{"compound": "RuSi", "space_group": "Pm-3m", "system": "Ni migration by the vacancy mechanism, on Ru's site, paired with a vacancy of Ru, rich limits set by the pure elements or spontaneous vacancies, ignoring other compounds", "method": "r2SCAN", "remark": "this method missed its lab check; an upper bound; diffusion in real samples may be far faster", "Q with thermal equilibrium vacancies (Ru-rich limit) [eV]": 4.36, "Q with thermal equilibrium vacancies (Si-rich limit) [eV]": 4.09}
{"compound": "RhAl", "space_group": "Pm-3m", "system": "Ca migration by the vacancy mechanism, on Al's site, paired with a vacancy of Al, rich limits set by the pure elements or spontaneous vacancies, ignoring other compounds", "method": "PBEsol on r2SCAN geometries", "remark": "the same calculation in r2SCAN missed its lab check; an upper bound; diffusion in real samples may be far faster", "Q with thermal equilibrium vacancies (Rh-rich limit) [eV]": 2.09, "Q with thermal equilibrium vacancies (Al-rich limit) [eV]": 4.03}
{"compound": "HfC", "space_group": "Fm-3m, cubic", "system": "rhodium diffusing by the vacancy mechanism, Hf sublattice, paired with V_Hf, rich limits at the elemental references or the onset of spontaneous vacancy formation, other compounds not considered", "method": "PBEsol on r2SCAN geometries", "remark": "the same calculation in r2SCAN missed its lab check; a lower path may be missing; diffusion in real samples may be far faster", "Q with thermal equilibrium vacancies (Hf-rich limit) [eV]": 11.20, "Q with thermal equilibrium vacancies (C-rich limit) [eV]": 9.98}
{"compound": "Rh", "space_group": "Fm-3m, cubic", "system": "calcium diffusing by the vacancy mechanism, Rh-site substitutional–vacancy pair, vacancy also on the Rh site", "method": "r2SCAN", "remark": "this method missed its lab check on differences between solutes", "Q with thermal equilibrium vacancies [eV]": 3.17, "activation energy of diffusion at a fixed vacancy concentration [eV]": 1.33}
{"compound": "NbN", "space_group": "P-6m2, hexagonal", "system": "potassium diffusing by the vacancy mechanism, Nb sublattice, paired with V_Nb, rich limits at the elemental references or the onset of spontaneous vacancy formation, other compounds not considered", "method": "r2SCAN", "remark": "this method missed its lab check; a structure wasn't relaxed in its final electronic state; diffusion in real samples may be far faster", "Q with thermal equilibrium vacancies (Nb-rich limit) [eV]": 5.94, "Q with thermal equilibrium vacancies (N-rich limit) [eV]": 3.29}
{"compound": "V2AlC", "space_group": "P6_3/mmc, hexagonal", "system": "calcium diffusing by the vacancy mechanism, Al-site substitutional–vacancy pair, vacancy also on the Al site", "method": "optB86b-vdW on r2SCAN geometries", "remark": "the same calculation in r2SCAN missed its lab check; an upper bound; diffusion in real samples may be far faster", "equilibrium-vacancy diffusion activation energy with μ_Al set to bulk Al [eV]": 3.46}
{"compound": "V2N", "space_group": "P-31m, trigonal", "system": "antimony diffusing by the vacancy mechanism, substitutional on the V site, paired with a V vacancy, chemical potentials limited by the elemental phases or spontaneous vacancy formation, competing compounds neglected", "method": "r2SCAN", "remark": "this method missed its lab check; diffusion in real samples may be far faster", "Q with thermal equilibrium vacancies (V-rich limit) [eV]": 4.74, "Q with thermal equilibrium vacancies (N-rich limit) [eV]": 3.10}
{"compound": "Ti2CN", "space_group": "I4_1/amd, tetragonal", "system": "gold diffusing by the vacancy mechanism, ordered alloy, substitutional on the Ti site, paired with a Ti vacancy", "method": "PBEsol on r2SCAN geometries", "remark": "the same calculation in r2SCAN missed its lab check; diffusion in real samples may be far faster", "equilibrium-vacancy diffusion activation energy with μ_Ti set to bulk Ti [eV]": 8.32}
{"compound": "TiC", "space_group": "Fm-3m, cubic", "system": "bismuth diffusing by the vacancy mechanism, C sublattice, paired with V_C, rich limits at the elemental references or the onset of spontaneous vacancy formation, other compounds not considered", "method": "r2SCAN", "remark": "this method missed its lab check; diffusion in real samples may be far faster", "Q with thermal equilibrium vacancies (Ti-rich limit) [eV]": 3.02, "Q with thermal equilibrium vacancies (C-rich limit) [eV]": 3.82}
{"compound": "W2C", "space_group": "P-31m, trigonal", "system": "rhodium diffusing by the vacancy mechanism, W sublattice, paired with V_W, rich limits at the elemental references or the onset of spontaneous vacancy formation, other compounds not considered", "method": "PBEsol on r2SCAN geometries", "remark": "the same calculation in r2SCAN missed its lab check; diffusion in real samples may be far faster", "Q with thermal equilibrium vacancies (W-rich limit) [eV]": 4.51, "Q with thermal equilibrium vacancies (C-rich limit) [eV]": 4.41}
{"compound": "TaN", "space_group": "P-62m, hexagonal", "system": "nickel diffusing by the vacancy mechanism, Ta sublattice, paired with V_Ta, rich limits at the elemental references or the onset of spontaneous vacancy formation, other compounds not considered", "method": "PBEsol on r2SCAN geometries", "remark": "the same calculation in r2SCAN missed its lab check; may not be converged with the cell's size; diffusion in real samples may be far faster", "Q with thermal equilibrium vacancies (Ta-rich limit) [eV]": 6.34, "Q with thermal equilibrium vacancies (N-rich limit) [eV]": 3.65}
{"compound": "RhSi", "space_group": "Pnma, orthorhombic", "system": "cobalt diffusing by the vacancy mechanism, at a Si lattice site with a paired Si vacancy, cell axes ordered b < a < c, rich limits bounded by the pure elements or by spontaneously forming vacancies, no competing compounds included", "method": "r2SCAN", "remark": "this method missed its lab check; diffusion in real samples may be far faster", "Q with thermal equilibrium vacancies (Rh-rich limit) [eV]": 1.82, "Q with thermal equilibrium vacancies (Si-rich limit) [eV]": 3.52}